DFT results

transition-state theory on optB88-vdW//r2SCAN+rVV10 gives (1,3-cyclohexadiene)(p-cymene)ruthenium adsorbed on a full inhibitor layer of bis(dimethylamino)dimethylsilane (bound by SiMe2(NMe2)2 + H* → SiC4H12N* + C2H7N; 0.7 per nm²) on methylated a-SiO2 representing SiOCH, with surface densities of 2.8 nm⁻² for Si-CH3 and 1.4 nm⁻² for OH (1.45 nm² supercell, gas pressure 10 Pa) (remark: not checked against measurements; one patch of a glass that a learned potential made; the slab may have a lower form; with estimated vibrations) a log10 of the equilibrium fractional coverage by the intact molecule, ignoring reactions (250 °C) of -5.0.